DFT results

crystal & system & theory & remark & result \\
\hline
W native oxide, modeled as a-WO3 with 4.1 OH/nm² & reaction pyridine → C5H4N* + H* (by C-H scission), 1.46 nm² cell & optB88-vdW//r²SCAN+rVV10 & not checked against measurements; one patch of a glass that a learned potential made & reaction energy (from the separated reactants to the adsorbed products) 0.35 eV \\
the reaction Ni(iPr-dad)* → Ni* + iPr-dad* on Ni(111) & iPr-dad: 1,4-diisopropyl-1,4-diazabutadiene & harmonic transition-state theory on r²SCAN+rVV10//rev-vdW-DF2 & the same calculation in rev-vdW-DF2 missed its lab check on barriers & log10 of the forward rate constant in s⁻¹ (200 °C) 6.0; log10 of the forward rate constant in s⁻¹ (300 °C) 7.1; log10 of the forward rate constant in s⁻¹ (400 °C) 8.0; log10 of the backward rate constant in s⁻¹ (300 °C, per site at unit coverages) 9.3 \\
amorphous In-Ga-Zn oxide (In:Ga:Zn = 1:1:2) & O atom (bonded to 2 Ga and 1 Zn; 2.84 Å from the defect) at an O vacancy holding one H (charge +1; as H on metal; the missing O was bonded to 2 Ga and 1 Zn; nearest metals Ga at 1.8 Å, Ga at 2.1 Å, Ga at 3.2 Å, Zn at 3.4 Å and Zn at 3.4 Å) & r2SCAN & such values missed their lab check; a learned potential made the glass; includes a lasting rearrangement of the glass & quadrupole coupling C_Q of ¹⁷O -5.67 MHz; field-gradient asymmetry η 0.81 \\
AlCl3 on anatase TiO2(101) fluorinated to 5.2 nm⁻² terminal F plus 5.2 nm⁻² bridging F & coverage 0.86 per nm², intact & RPBE-D3//r²SCAN+rVV10 & not checked against measurements; counts from the monomer, though the vapour can be largely dimers & adsorption energy (negative if bound) -0.77 eV \\